First-principles data

| Formula | System | Theory | Remark | Result |
|---|---|---|---|---|
| acid ionization C7H7N2⁺(aq) ⇌ H⁺(aq) + C7H6N2(aq) | ligand, in any protonation state: benzimidazole | ωB97M-V/C-PCM//B3LYP-D4 with no outer waters and a literature proton hydration energy | the same calculation in ωB97M-V/SMD missed its lab check | dissociation constant (pKa, 25 °C) 2.3 |
| acid dissociation equilibrium H2O2 ⇌ H⁺ + HO2⁻ in aqueous solution | ligand, in any protonation state: peroxide | ωB97M-V/SMD//B3LYP-D4 with 12 explicit outer waters plus a DLPNO-CCSD(T) correction found without them | the method's mean absolute error on like measurements is 1.0 log units | dissociation constant (pKa, 25 °C) 10.7 |
| aqueous speciation reaction [Si(C2H4NO2)2(OH)2] + H2O = [Si(C2H4NO2)2(OH)3]^- + H^+ | ligand, in any protonation state: glycinate | r2SCAN-D4/SMD//B3LYP-D4 with no outer waters and a literature proton hydration energy | the same calculation in ωB97M-V/SMD missed its lab check; the method's mean absolute error on like measurements is 4.0 log units | dissociation constant (pKa, 25 °C) 13.4 |
| aqueous speciation reaction [SiF2(OH)2] + H2O = [SiF2(OH)3]^- + H^+ | - | ωB97M-V/SMD//B3LYP-D4 with no outer waters and a literature proton hydration energy | this method missed its lab check; the method's mean absolute error on like measurements is 4.1 log units | dissociation constant (pKa, 25 °C) 2.5; ΔrG° at 25 °C 14.0 kJ mol⁻¹ |